Ba3Ir2O9 (space group #166) by DFT-PBE → theoretical density 7.80 g/cm3, E_hull (compound itself excluded from the hull) -69 meV atom⁻¹, cohesive energy E_c 5.15 eV/atom
Ba2YUO6 (space group #225) by r2SCAN+U → theoretical density 6.92 g/cm3, E_hull (compound itself excluded from the hull) 24 meV atom⁻¹
Mn2Be17 (space group R-3m) by DFT-PBE → theoretical density 2.76 g/cm3, E_hull (compound itself excluded from the hull) 8 meV atom⁻¹, cohesive energy E_c 3.82 eV/atom, Fermi-level density of states 0.25 per eV per atom
marcasite-type MnSb2 (space group Pnnm) by DFT-r2SCAN → theoretical density 6.79 g/cm3, E_hull (compound itself excluded from the hull) 48 meV atom⁻¹, cohesive energy E_c 2.88 eV/atom, Fermi-level density of states 0.36 per eV per atom
MnRuF6 (space group #148) by DFT-r2SCAN → theoretical density 4.32 g/cm3, cohesive energy E_c 4.21 eV/atom
K2ReI6 (space group #225) by r2SCAN+rVV10 → theoretical density 4.86 g/cm3, cohesive energy E_c 2.84 eV/atom
Cu4TiTe4 (space group P-43m) by DFT-r2SCAN → theoretical density 6.30 g/cm3, E_hull (compound itself excluded from the hull) 15 meV atom⁻¹, cohesive energy E_c 3.60 eV/atom
KBrO3 (space group #160) by r2SCAN+rVV10 → theoretical density 3.43 g/cm3, cohesive energy E_c 2.91 eV/atom; vs experimental value: density 3.27 g/cm³ (hexagonal, 298 K)
La2Y4O9 (space group #12) by DFT-r2SCAN → theoretical density 5.81 g/cm3, E_hull (compound itself excluded from the hull) 33 meV atom⁻¹, cohesive energy E_c 7.10 eV/atom
Na8Fe2O7 (space group R-3) by DFT-r2SCAN → theoretical density 2.41 g/cm3, cohesive energy E_c 3.71 eV/atom
Gd (space group #191) by DFT-PBE → theoretical density 7.91 g/cm3, E_hull (compound itself excluded from the hull) 48 meV atom⁻¹, cohesive energy E_c 3.64 eV/atom, Fermi-level density of states 1.84 per eV per atom; vs experimental value: Gd (P63/mmc): cohesive energy 400.6 kJ/mol (heat of sublimation); Gd (hcp, P63/mmc): density 7.9 g/cm³
FeZn3 (space group #221) by DFT-r2SCAN → theoretical density 8.04 g/cm3, E_hull (compound itself excluded from the hull) 2 meV atom⁻¹, cohesive energy E_c 2.29 eV/atom, Fermi-level density of states 0.35 per eV per atom
TlNi(CN)3 (space group #5), spin-unpolarized by DFT-r2SCAN → theoretical density 3.81 g/cm3, cohesive energy E_c 5.25 eV/atom
Ag2NiF6 (space group #14) by DFT-r2SCAN → theoretical density 5.36 g/cm3, E_hull (compound itself excluded from the hull) 23 meV atom⁻¹, cohesive energy E_c 3.35 eV/atom, Fermi-level density of states 0.15 per eV per atom
LiMnTe2 (space group #122) by DFT-PBE → theoretical density 4.33 g/cm3, cohesive energy E_c 2.94 eV/atom, Fermi-level density of states 0.41 per eV per atom
Ce2W9O28 (space group #139) by DFT-r2SCAN → theoretical density 7.57 g/cm3, E_hull (compound itself excluded from the hull) 58 meV atom⁻¹, cohesive energy E_c 6.55 eV/atom, Fermi-level density of states 0.23 per eV per atom